DFT results

formula & symmetry & system & method & remark & result \\
\hline
monoclinic HfO2 & P21/c & Pb on Hf's site, net spin 1 μB at charge +1 and 0 μB at charge 0 & HISS & the host also self-traps holes; such values missed their lab check & vertical photoionization energy for hole emission from charge state +1 2.13 eV \\
OH- and NH-terminated β-Si$_3$N$_4$(0001) (6.0 OH/nm², 6.0 NH/nm²) & - & reaction O-H* + Ru(PhEt)(Et-chd) → O-Ru(PhEt)(Et-chd·H)* (Ru(PhEt)(Et-chd) = (1-ethyl-1,4-cyclohexadiene)(ethylbenzene)ruthenium), 1.50 nm² supercell, gas pressure 10 Pa & transition-state theory on rev-vdW-DF2//r²SCAN+rVV10 & this method missed its lab check on sticking probabilities; a lower path may exist; the product can fall back, so it assumes a further step that takes 1 s; the slab has a lower form & log10 of the site-normalized net reaction rate in s⁻¹ at 150 °C, with competing channels neglected -15.4; log10 of the site-normalized net reaction rate in s⁻¹ at 250 °C, with competing channels neglected -15.5; log10 of the site-normalized net reaction rate in s⁻¹ at 350 °C, with competing channels neglected -15.6; log10 of the site-normalized net reaction rate in s⁻¹ at 450 °C, with competing channels neglected -15.7 \\
bare (100) face of TiN & - & reaction Mo(NtBu)2(NMe2)2 → Mo(NtBu)2(NMe2)* + NMe2* (Mo(NtBu)2(NMe2)2 = bis(tert-butylimido)bis(dimethylamido)molybdenum) at a full inhibitor layer of acetylacetone (enol) (bound by Hacac → C5H7O2* + ½ H2; 3.4 per nm²), less one molecule per cell,, in-plane cell area 1.78 nm² & optB88-vdW//r²SCAN+rVV10 & not checked against measurements; a product has no bond to the surface, and might desorb & ΔE$_{rxn}$ (separated reactants → adsorbed products) -0.23 eV \\
monoclinic HfZrO$_4$ & Pc & Hf-site vacancy next to a substitutional W impurity at the Hf site, polar orthorhombic phase, alternating Hf/Zr (001) layers, charge state -2 & DFT (r2SCAN) & such values missed their lab check, which had only other elements & Zr 3d binding energy shift relative to defect-free bulk in the initial-state approximation (single atom 4.7 Å from the defect centre) -0.37 eV \\
gas-phase abstraction Mo(PhEt)2 + H → Mo(cyclo[C(CH2CH2)CHCHCHCHCH])(PhEt) + H2 & - & PhEt: ethylbenzene & ωB97M-V//ωB97X-D3(BJ) & this method missed its lab check on activation energies & activation enthalpy at 298 K relative to the separated reactants on the doublet surface 43.1 kJ/mol \\
amorphous SiO2 with 4.1 OH per nm² & - & chlorotrimethylsilane adsorbed, 1.45 nm² cell & r²SCAN+rVV10 & not checked against measurements; one patch of a glass that a learned potential made; the slab has a lower form & adsorption energy of the intact molecule, negative when bound -0.83 eV \\
gas-phase dissociative electron attachment e⁻ + PCl2(OtBu) → PCl(OtBu)⁻ + Cl & - & - & PBE0-D3(BJ)//ωB97X-D3(BJ) & not checked against measurements & thermochemical reaction threshold ΔE(0 K) 2.47 eV \\
(110)-oriented silicon in which every top surface atom carries one H atom & - & etch step (*Si)(*SiH)2Si(OH) + H2O(g) + H2O(g) → (*Si)(*SiH)Si(OH)2 + *SiH2 + H2O(g) (H2O breaking the Si-Si chain bond, with a second H2O as the proton's relay), A$_{cell}$ = 1.25 nm² & r²SCAN+rVV10 & its k-points omit Γ, so the gap may be too wide & E$_{HOMO}$ − E$_{vac}$ of the slab before reaction -5.38 eV; E$_{LUMO}$ (slab, before reaction, vs. vacuum) -3.31 eV; top of the slab's occupied states relative to vacuum at the end of the step, with any evolved gas removed -5.19 eV \\